DFT results

Crystal; System; Theory; Remark; Adsorption energy of the intact molecule, negative when bound [eV]
amorphous Si3N4 with 4.3 NH2 and 4.3 NH per nm²; "HfCl4 adsorbed on a full inhibitor layer of trichloro(propyl)silane (bound by Si(nPr)Cl3 + H* → SiC3H7Cl2* + HCl; 2.6 per nm²), less one molecule per cell,, 1.16 nm² cell"; HSE06-D3(BJ)//r2SCAN+rVV10; "not checked against measurements; one patch of a glass that a learned potential made; the slab has a lower form"; -0.66
methylated a-SiO2 representing SiOCH, with surface densities of 2.8 nm⁻² for Si-CH3 and 1.4 nm⁻² for OH; "tricarbonyl(trimethylenemethane)ruthenium adsorbed on a full inhibitor layer of butyltrihydroxysilane (bound by Si(nBu)(OH)3 → SiC4H11O3* + H*; 2.8 per nm²), less one molecule per cell,, in-plane cell area 1.45 nm²"; optB88-vdW//r2SCAN+rVV10; "not checked against measurements; one patch of a glass that a learned potential made; the slab may have a lower form"; -1.00
pristine Ru(0001); "MoO2Cl2 adsorbed on a full inhibitor layer of trimethoxy(propyl)silane (bound by Si(nPr)(OMe)3 → SiC6H15O3* + ½ H2; 1.9 per nm²), less one molecule per cell,, in-plane cell area 1.57 nm²"; rev-vdW-DF2//r2SCAN+rVV10; not checked against measurements; -2.89
pristine W(110); "(cyclopentadienyl)tris(dimethylamido)hafnium adsorbed on a full inhibitor layer of acetic acid (bound by AcOH → C2H3O2* + ½ H2; 7.4 per nm²), in-plane cell area 1.48 nm²"; r2SCAN+rVV10; not checked against measurements; -0.61
amorphous HfO2 film surface with an areal OH density of 6.7/nm²; "H2O adsorbed on a full inhibitor layer of chlorotrimethylsilane (bound by SiMe3Cl + H* → SiC3H9* + HCl; 2.5 per nm²), in-plane cell area 1.19 nm²"; optB88-vdW//r2SCAN+rVV10; "r2SCAN+rVV10 missed its lab check on layers' densities and losses; one patch of a glass that a learned potential made"; -0.95
amorphous Al2O3 film surface with an areal OH density of 7.2/nm²; "bis(ethylcyclopentadienyl)ruthenium adsorbed on a full inhibitor layer of aniline (bound by aniline + OH* → C6H6N* + H2O; 4.5 per nm²), less one molecule per cell,, in-plane cell area 1.11 nm²"; rev-vdW-DF2//r2SCAN+rVV10; "not checked against measurements; crowded by its periodic images; one patch of a glass that a learned potential made; the slab has a lower form"; -0.66